{"compound": "AlAsP4Sb4", "space_group": "I-4m2", "method": "SCAN+rVV10", "DOS within ~0.2 eV of E_F [states/eV per atom]": 0.336}
{"compound": "As4B3Sc", "space_group": "P-4m2", "method": "DFT (r2SCAN)", "DOS within ~0.2 eV of E_F [states/eV per atom]": 0.431}
{"compound": "Pd2Ta5", "space_group": "I4/mmm", "system": "(001) plane strained biaxially by +2.4%", "method": "hybrid DFT (HSE06)", "DOS within ~0.2 eV of E_F [states/eV per atom]": 0.746, "strain energy per atom [meV atom⁻¹]": 16.94, "average in-plane stress (tensile positive) [GPa]": 5.502}
{"compound": "CaHf2Pt2", "space_group": "I4/mmm", "method": "rVV10", "DOS within ~0.2 eV of E_F [states/eV per atom]": 0.572}